DFT results

Within HSE06, polar orthorhombic (Pca21) ZrO2 with Gd on 12.5% of the cation sites and Ta on 12.5% of the cation sites (stress-free, one quasi-random Zr24Gd4Ta4O64 cell, single domain, axis 1 the long one and 3 along the polarization as counted from fluorite) (remark: not checked against measurements) is found to have an elastic constant C11 of 233 GPa, an elastic constant C22 of 364 GPa, an elastic constant C33 of 350 GPa, an elastic constant C23 of 111 GPa, an elastic constant C13 of 55 GPa and an elastic constant C12 of 87 GPa.

Within PBEsol, wurtzite Al0.67Sc0.33N alloyed with B at 16.7% of the cation sites ((0001) film, -2% epitaxial strain, one Al24Sc16B8N48 SQS supercell, single-domain state) (remark: not checked against measurements) is found to have an elastic constant C11 of 294 GPa, an elastic constant C12 of 164 GPa, an elastic constant C13 of 129 GPa, an elastic constant C33 of 225 GPa and an elastic constant C44 of 79 GPa.

wurtzite AlN with La on 33.3% of the cation sites ((0001) film at +3% biaxial strain, one quasi-random Al32La16N48 cell, single domain) was studied in r²SCAN (remark: not checked against measurements), where its elastic constant C11 equals 158 GPa, its elastic constant C12 equals 82 GPa, its elastic constant C13 equals 94 GPa, its elastic constant C33 equals 216 GPa and its elastic constant C44 equals 51 GPa.

wurtzite Al0.67Sc0.33N alloyed with B at 4.17% of the cation sites (zero pressure, one Al30Sc16B2N48 SQS, single-domain state) was studied in HSE06 (remark: not checked against measurements), where its elastic constant C11 equals 304 GPa, its elastic constant C12 equals 147 GPa, its elastic constant C13 equals 133 GPa, its elastic constant C33 equals 204 GPa and its elastic constant C44 equals 107 GPa.

Within PBEsol, polar orthorhombic (Pca21) ZrO2 with Si on 6.25% of the cation sites, with the dopants filling adjacent cation planes in turn, normal to the polar phase's b axis (stress-free, Zr30Si2O64 cell, single domain, axis 1 the long one and 3 along the polarization as counted from fluorite) (remark: not checked against measurements) is found to have an elastic constant C11 of 309 GPa, an elastic constant C22 of 359 GPa, an elastic constant C33 of 354 GPa, an elastic constant C23 of 130 GPa, an elastic constant C13 of 103 GPa and an elastic constant C12 of 132 GPa.

wurtzite Al0.75Sc0.25N with B on 8.33% of the cation sites ((0001) film at -1% biaxial strain, one quasi-random Al32Sc12B4N48 cell, single domain) was studied in r²SCAN (remark: not checked against measurements), where its elastic constant C11 equals 313 GPa, its elastic constant C12 equals 145 GPa, its elastic constant C13 equals 123 GPa, its elastic constant C33 equals 272 GPa and its elastic constant C44 equals 95 GPa.

wurtzite AlN alloyed with Mg and Ti at 12.5% and 12.5% of the cation sites, respectively (zero pressure, one Al36Mg6Ti6N48 SQS, single-domain state) was studied in r²SCAN (remark: not checked against measurements), where its elastic constant C11 equals 347 GPa, its elastic constant C12 equals 139 GPa, its elastic constant C13 equals 116 GPa, its elastic constant C33 equals 276 GPa and its elastic constant C44 equals 108 GPa.

Within PBEsol, Ti-substituted Pca2₁ Hf0.5Zr0.5O2, 18.8% of cation sites (σ = 0, Hf13Zr13Ti6O64 SQS (one configuration), monodomain, direction 1 = longest axis, direction 3 = +P defined from the fluorite structure) (remark: not checked against measurements) is found to have an elastic constant C11 of 246 GPa, an elastic constant C22 of 351 GPa, an elastic constant C33 of 341 GPa, an elastic constant C23 of 100 GPa, an elastic constant C13 of 49 GPa and an elastic constant C12 of 82 GPa.

wurtzite AlN alloyed with Y at 16.7% of the cation sites ((0001) film, +2% epitaxial strain, one Al40Y8N48 SQS supercell, single-domain state) was studied in LDA (remark: not checked against measurements), where its elastic constant C11 equals 291 GPa, its elastic constant C12 equals 125 GPa, its elastic constant C13 equals 117 GPa, its elastic constant C33 equals 242 GPa and its elastic constant C44 equals 103 GPa.

Within LDA, wurtzite ZnO alloyed with Li and Al at 4.17% and 4.17% of the cation sites, respectively (zero pressure, one Zn44Li2Al2O48 SQS, single-domain state) (remark: not checked against measurements) is found to have an elastic constant C11 of 214 GPa, an elastic constant C12 of 131 GPa, an elastic constant C13 of 115 GPa, an elastic constant C33 of 228 GPa and an elastic constant C44 of 38 GPa.

Within r2SCAN+rVV10, wurtzite AlN with Sr on 4.17% of the cation sites and Si on 4.17% of the cation sites (stress-free, one quasi-random Al44Sr2Si2N48 cell, single domain) (remark: not checked against measurements) is found to have an elastic constant C11 of 372 GPa, an elastic constant C12 of 136 GPa, an elastic constant C13 of 108 GPa, an elastic constant C33 of 362 GPa and an elastic constant C44 of 111 GPa.

Within HSE06, Ge-substituted Pca2₁ Hf0.25Zr0.75O2, 3.12% of cation sites (σ = 0, Zr24Hf7GeO64 SQS (one configuration), monodomain, direction 1 = longest axis, direction 3 = +P defined from the fluorite structure) (remark: not checked against measurements) is found to have an elastic constant C11 of 318 GPa, an elastic constant C22 of 396 GPa, an elastic constant C33 of 398 GPa, an elastic constant C23 of 131 GPa, an elastic constant C13 of 91 GPa and an elastic constant C12 of 120 GPa.